Calculated properties

[DD-RSH-CAM] rhombohedral Sb₂Te₃, Al interstitial (remark: this charge state isn't settled): nearest-neighbor Al-Te distance (charge state +1) = 2.64 Å
[HSE06] 2H-MoTe2 in P63/mmc, Al on Mo's site: nearest-neighbor Al-Te distance (charge state +1) = 2.65 Å, Al displacement from the ideal lattice site, charge state +1 = 0.95 Å, nearest-neighbor Al-Te distance (charge state 0) = 2.67 Å, Al displacement from the ideal lattice site, charge state 0 = 0.36 Å, nearest-neighbor Al-Te distance (charge state -1) = 2.73 Å, Al displacement from the ideal lattice site, charge state -1 = 0.07 Å
[r2SCAN+rVV10] rhombohedral Bi₂Te₃, Al interstitial: nearest-neighbor Al-Te distance (charge state +3) = 2.58 Å, nearest-neighbor Al-Te distance (charge state +1) = 2.66 Å
[DD-RSH-CAM] Bi3SbTe6 in R-3m, interstitial Al, an ordered alloy (remark: this charge state isn't settled): nearest-neighbor Al-Te distance (charge state +3) = 2.57 Å, nearest-neighbor Al-Te distance (charge state +1) = 2.66 Å
[DD-RSH-CAM] trigonal Te in P3121, interstitial Al: nearest-neighbor Al-Te distance (charge state +3) = 2.61 Å, nearest-neighbor Al-Te distance (charge state +1) = 2.60 Å, nearest-neighbor Al-Te distance (charge state 0) = 2.59 Å